First-principles data

According to r2SCAN meta-GGA, the BaYF5 (010) surface (C2/c, monoclinic) has an ionization potential of 7.31 eV.

According to r2SCAN meta-GGA, the (10-13) surface of Zr2CdN (P63/mmc) has an E_surf of 1.67 J m-2.

According to r2SCAN+rVV10, beta-Mg2P2O7 has a modulus of rigidity of 73 GPa and a Young modulus of 185 GPa.

According to r2SCAN meta-GGA, the AgSn2As3 (13-1) surface (Cc, monoclinic) has an E_surf of 0.57 J m-2.

At the revTPSS level, a H interstitial defect in PrMg5 (P6/mmm, hexagonal) (remark: 4f moments left out) shows a change in total magnetic moment of the cell on adding one H atom of 0.00 Bohr magnetons.

According to r2SCAN meta-GGA, the Ti3Tc2Pd (11-20) surface (P-3m1, trigonal) has an E_surf of 2.54 J m-2.

According to r2SCAN meta-GGA, Rb2LaIO6 (R-3m, rhombohedral) has a mean atomic volume of 17.8 Å3/atom.

According to r2SCAN meta-GGA, the Tl2Cu2S3 (010) surface (Pnma, orthorhombic) has an E_surf of 0.26 J m-2.

At the a search for surface states (r2SCAN) level, Ba3WO6 (Fm-3m, cubic) (remark: a learned potential puts a cut that couldn't be used 0.20 J/m² lower; the crystal distorts in a learned potential) shows a computed extension of empty surface states into the gap from the conduction band edge of 0.00 eV, a computed in-gap extent of occupied surface states above the bulk VBM of 0.54 eV and a computed total in-gap energy width of surface states of 0.54 eV.

At the r2SCAN meta-GGA level, HoTiGe (P4/nmm, tetragonal) shows a K0 of 95 GPa.

At the r2SCAN meta-GGA level, Zr6PtGa (P4/mmm, tetragonal) shows a modulus of rigidity of 24 GPa and a Young modulus of 68 GPa.

At the r2SCAN+rVV10 level, Ag8Cd4HfSi3Te8Se8 (C2, monoclinic) shows a heat of formation of -0.34 eV per atom.

At the r2SCAN+rVV10 level, K3InAs2 (Ibam) shows a net magnetization of 0.00 Bohr magnetons per atom.

According to r2SCAN+U, Li3Ni4SbO8 (P-1, triclinic) has a calculated density of 5.70 g/cm³ and a decomposition energy (negative if stable) of 36 meV per atom.

According to r2SCAN meta-GGA, BaInAlTe4 (P4/nbm, tetragonal) has a calculated density of 4.90 g/cm³, a decomposition energy (negative if stable) of 0 meV per atom and a cohesive energy Ec of 3.48 eV per atom.

At the r2SCAN meta-GGA level, V15AgC8 (Cm, monoclinic) shows a calculated density of 6.10 g/cm³, a decomposition energy (negative if stable) of 152 meV per atom, a cohesive energy Ec of 5.98 eV per atom and a D(EF) of 0.43 per eV per atom.